Within DFT (PBEsol), CrTbSi [P4/nmm, No. 129] is found to have a G of 42 GPa and an elastic modulus (E) of 109 GPa. Within DD-r2SCANH with spin-orbit coupling, In₄HgGe₄Si₅As₆ [Cc, No. 9] is found to have a calculated VBM–CBM gap of 0.84 eV. Within DFT (r2SCAN), Al₈CuY₂₃O₄₈ [Pm, No. 6] is found to have a density of 4.92 g/cm^3, an energy relative to the most stable decomposition products of 34 meV per atom and a cohesive energy of 6.92 eV/atom. HfSi5N8 [Cmc21] was studied in hybrid DFT (HSE06), where its calculated min. direct gap equals 3.83 eV, its calculated E_g (with SOC) equals 3.70 eV, its density equals 4.60 g/cm^3 and its energy relative to the most stable decomposition products equals 62 meV per atom. SnRhRuSc₃Cs [I4/mmm, No. 139] was studied in DFT (r2SCAN), where its V/N equals 25.1 Å3/atom. Within DFT (r2SCAN), VLi₂S₂ [P3̄m1, No. 164] is found to have a V/N of 15.3 Å3/atom. Zn₃AsTe₂ [Cmc2₁, No. 36] was studied in DFT (r2SCAN), where its enthalpy of formation equals -0.35 eV/atom. Within the study of a defect in HSE06 (on r2SCAN's structures), fluorine at the oxygen position in ordered Cs₀.₇₅Na₂.₂₅BO₃ [Cm, No. 8] is found to have a dopant donor level below the CBM (HSE06) of 0.78 eV, a defect acceptor charge transition level (CTL) relative to E_V from the HSE06 hybrid functional of 3.86 eV and a deepest defect level from the nearest band edge (HSE06) of 0.78 eV. Zn₂Pt₅Ge [Pbam, No. 55] was studied in DFT (r2SCAN), where its density equals 16.68 g/cm^3, its energy relative to the most stable decomposition products equals -15 meV per atom, its cohesive energy equals 4.91 eV/atom and its density of states at the Fermi energy equals 0.16 per eV per atom. NaSr₂O₅P [I4/mcm, No. 140] was studied in hybrid DFT (HSE06), where its calculated VBM–CBM gap equals 4.75 eV. Within DFT (r2SCAN), Ca4MgTe3Se2 [Immm] is found to have an enthalpy of formation of -1.87 eV/atom. Cu₆KO₈ [Pmmm, No. 47] was studied in DFT (r2SCAN) (remark: the magnetic order is undecided), where its largest local moment equals 0.48 μ_B, its spontaneous magnetization equals 0.00 T, its abs((N_↑ − N_↓)/(N_↑ + N_↓)) at E_F equals 0.00 % and its energy by which FM order is favored over the best competing order equals -18 meV per magnetic atom. SrGeO₃ [I4₁/a, No. 88] was studied in DFT (r2SCAN), where its enthalpy of formation equals -2.45 eV/atom. Within DFT (r2SCAN), Zn4V2O9 [P21] is found to have an energy of the self-trapped electron level below the conduction band edge of 1.59 eV and an electron self-trapping energy of 0.64 eV. Within RPBE, the (011) surface of CoRhGe2 [P21/m] is found to have a DFT (RPBE) adsorption energy for H* of -0.26 eV, a DFT (RPBE) adsorption energy for S* of -0.75 eV and a RPBE adsorption energy difference E_ads(H) − E_ads(S) of 0.49 eV. Within DFT (r2SCAN), the (101) face of FeTbB₄ [Pbam, No. 55] is found to have a work function Φ of 3.70 eV.